Simulation summary

[r2SCAN] cubic FeZrTe (F-43m) (remark: signs depend on the cell's orientation): piezoelectric matrix element e14 (stress-charge form) = 0.55 C/m²
[r2SCAN and HSE06] triclinic Ba3NbO6 (P1) (remark: signs depend on the cell's orientation): piezoelectric matrix element e21 (stress-charge form) = 0.06 C/m², piezoelectric matrix element e22 (stress-charge form) = -0.53 C/m², piezoelectric matrix element e23 (stress-charge form) = -0.05 C/m², piezoelectric matrix element e24 (stress-charge form) = -0.40 C/m², piezoelectric matrix element e25 (stress-charge form) = 0.08 C/m², piezoelectric matrix element e26 (stress-charge form) = 0.10 C/m²
[r2SCAN] monoclinic LiBaB3S6 (Cc) (remark: signs depend on the cell's orientation): piezoelectric matrix element e11 (stress-charge form) = 0.06 C/m², piezoelectric matrix element e12 (stress-charge form) = -0.12 C/m², piezoelectric matrix element e13 (stress-charge form) = -0.02 C/m², piezoelectric matrix element e15 (stress-charge form) = 0.00 C/m², piezoelectric matrix element e24 (stress-charge form) = 0.01 C/m², piezoelectric matrix element e26 (stress-charge form) = -0.07 C/m²
[r2SCAN+U and HSE06] V6O7F5 (P1) (remark: signs depend on the cell's orientation): piezoelectric matrix element e21 (stress-charge form) = -0.06 C/m², piezoelectric matrix element e22 (stress-charge form) = -0.06 C/m², piezoelectric matrix element e23 (stress-charge form) = 0.02 C/m², piezoelectric matrix element e24 (stress-charge form) = -0.06 C/m², piezoelectric matrix element e25 (stress-charge form) = 0.12 C/m², piezoelectric matrix element e26 (stress-charge form) = 0.06 C/m²
[r2SCAN and HSE06] monoclinic Cu2VO3(AsO4) (Cm) (remark: signs depend on the cell's orientation): piezoelectric matrix element e11 (stress-charge form) = 1.27 C/m², piezoelectric matrix element e12 (stress-charge form) = 0.23 C/m², piezoelectric matrix element e13 (stress-charge form) = 0.13 C/m², piezoelectric matrix element e15 (stress-charge form) = -0.31 C/m², piezoelectric matrix element e24 (stress-charge form) = -0.18 C/m², piezoelectric matrix element e26 (stress-charge form) = 0.00 C/m²
[r2SCAN+rVV10 and r2SCAN] rhombohedral ordered CdSe0.25S0.75 (R3m) (remark: signs depend on the cell's orientation): piezoelectric matrix element e15 (stress-charge form) = -0.17 C/m², piezoelectric matrix element e22 (stress-charge form) = 0.25 C/m², piezoelectric matrix element e31 (stress-charge form) = -0.17 C/m², piezoelectric matrix element e33 (stress-charge form) = 0.37 C/m²
[r2SCAN+rVV10 and r2SCAN] tetragonal SiSe2 (I-42d) (remark: signs depend on the cell's orientation): piezoelectric matrix element e14 (stress-charge form) = -0.01 C/m², piezoelectric matrix element e36 (stress-charge form) = 0.11 C/m²
[r2SCAN] tetragonal MgCdSi2P4 (I-4) (remark: signs depend on the cell's orientation): piezoelectric matrix element e14 (stress-charge form) = 0.16 C/m², piezoelectric matrix element e15 (stress-charge form) = 0.03 C/m², piezoelectric matrix element e31 (stress-charge form) = 0.06 C/m², piezoelectric matrix element e36 (stress-charge form) = 0.13 C/m²